Calculated properties

crystal	symmetry	system	method	remark	result
Se-site Si in free-standing InSe single layer	-	-	dielectric-dependent range-separated hybrid r2SCAN	-	stable defect charge q (E$_F$ = midgap) 0.00 e; most positive stable charge state 2 e; stable charge state, min. -1 e
gaseous ZrCp(OH)	-	name: (cyclopentadienyl)(hydroxo)zirconium	ωB97M-V without VV10//ωB97X-D3(BJ)	-	μ 0.12 D
amorphous In-Ga-Zn oxide (In:Ga:Zn = 5:1:6)	-	O atom (bonded to 1 Ga and 3 Zn; 3.02 Å from the defect) at interstitial H (charge -1; as a hydroxyl; nearest metals Zn at 2.4 Å, Ga at 2.5 Å, Zn at 2.6 Å, In at 2.8 Å and In at 3.0 Å)	LAK on r2SCAN geometries	such values missed their lab check; a learned potential made the glass; it may ionize in a larger cell; metals trap two of the electrons, and in HSE06 such forms are almost never as stable as charge +1	¹⁷O quadrupole coupling C_Q (eQV_zz/h) -3.23 MHz
4H-CSi	-	Mg–vacancy complex ($\mathrm{Mg_{Si}}$–$\mathrm{V_{C}}$), 4H polytype, charge -1, spin 1/2, on the hexagonal site of C and the quasi-cubic site of Si, about Cs symmetry, nucleus: Si with 3 C at 1.87 to 1.91 Å, 3.2 Å from the atom with the most spin, mean of 2 alike	r2SCAN on HSE06 geometries	the isotropic part lacks core polarization	A$_{iso}$(²⁹Si) -75.7 MHz; A$_{dip}$(²⁹Si) (A∥ = A$_{iso}$ + 2A_dip) -10.1 MHz
clean Ru(0001)	-	reaction aniline → NHPh* + H* (by N-H scission), lateral cell area 1.01 nm², under 10 Pa of gas	transition-state theory on r2SCAN+rVV10	this method missed its lab check on sticking probabilities; with estimated vibrations	Arrhenius parameter E$_a$ for the rate constant from the adsorbed state at 250 °C 0.76 eV; log10 of the prefactor of the reaction from the adsorbed state in s⁻¹ at 250 °C 13.3; log10 of the rate constant from the adsorbed state in s⁻¹ at 250 °C 5.9; log10(k_−1/s⁻¹) for the reverse step at 250 °C 4.9; log10 of the reactive sticking probability at 250 °C 0.0
NiSi2	Fm-3m	randomly placed interstitial N atoms, 12.1 per 100 lattice sites, atoms at rest, averaged over directions	PBEsol + Kubo-Greenwood	not checked against measurements; not fully relaxed	ρ$_{res}$ 208 micro-ohm cm; concentration-normalised residual resistivity of the defects 17 μΩ cm per % of sites
isolated system of one neutral argon atom and one neutral rubidium atom	-	lowest state found, referenced to the free atoms	scalar-relativistic r2SCAN	not checked against measurements	energy relative to the separated atoms at R = 3 Å 0.187 eV; energy relative to the separated atoms at R = 3.25 Å 0.090 eV; energy relative to the separated atoms at R = 3.5 Å 0.050 eV
contact between two (001) faces of CoSi in the B20 structure with 7.8 chlorine atoms per square nanometer in between	-	written bottom/top, parallel close-packed rows	DFT (r2SCAN)	an idealized interface	mean Bader partial charge of Cl in the interlayer -0.62 e; minimum Cl-Si internuclear distance 2.31 Å; minimum Cl-Co internuclear distance 2.27 Å
amorphous In2O3	-	O atom (neighbours In at 2.04 Å (which has 5 O), In at 2.09 Å (6 O), In at 2.20 Å (6 O); 2.33 Å from the defect) at interstitial H (charge -1; as H on metal; nearest metals In at 1.8 Å, In at 2.3 Å, In at 2.5 Å, In at 2.5 Å and In at 3.2 Å)	DFT (r2SCAN)	not checked against measurements; a learned potential made the glass; usually not the lowest form at this charge; without the cell's charged background, about 0.2 eV higher per unit of positive charge; with the core hole its sign may differ	O 1s binding energy shift without final-state effects, relative to the O average in the defect-free film -0.53 eV; initial-state O 1s core-level binding energy shift relative to the same atom in the defect-free structure -0.60 eV
gas-phase reaction Ir(CH2CHCHCH2)Cp → IrCp + CH2CHCHCH2	-	-	a collision-limit estimate on r2SCAN-D4//PBE0-D3(BJ) with Lindemann falloff	not checked against measurements; the products need a change of spin	log10(k$_{max}$ / s⁻¹) at 300 °C in 100 Pa N$_2$, with k$_{max}$ an upper bound on the rate constant -20.2
hydroxylated α-cristobalite SiO$_2$(101) with 4.9 single silanols per nm²	-	reaction O-Zr(NMe2)3* + H → O-Zr(NMe2)2* + HNMe2 (ligand's removal by a hydrogen atom; following O-H* + Zr(NMe2)4 → O-Zr(NMe2)3* + HNMe2; the grafted Zr is bonded to one O and one OH of the surface), slab model with a 1.63 nm² lateral cell	HSE06-D3(BJ)//r2SCAN+rVV10	not checked against measurements; a lower path may exist; other bonds change too	E$_a$,rev (from adsorbed products) 1.34 eV; effective energy barrier including the desorption step (largest climb from any state to any later state) 0.68 eV
Hf$_2$Si$_2$O$_5$N$_2$ glass	-	reaction Si-N + H2O → Si-OH + H-N of one molecule with one Si-N bond, at one 1.7 Å bond picked as typical, with the attacked Si bonded to 2 O and 2 N, and the leaving N to 3 Si at angles of 122° and 123° to the bond, at the transition state	r2SCAN+rVV10	a learned potential made the glass; other bonds change too; the highest of 2 saddles; the attacked bond doesn't fully break; a higher saddle may lie on the way	separation between the Si under attack and the departing N 1.80 Å; distance between the attacked Si and the O of the molecule 2.21 Å; separation of the migrating hydrogen from the molecule-derived oxygen 1.81 Å; N(leaving)–H(transferred) distance 1.06 Å